DFT results

Q: What does DFT-r2SCAN give for BaBi₂CaPt₄Sb₂ (#11) (2/2 superlattice)?
A: The average distance from Ba to its 17 nearest neighbors is 3.660 Å and the average distance from Ca to its 17 nearest neighbors is 3.620 Å.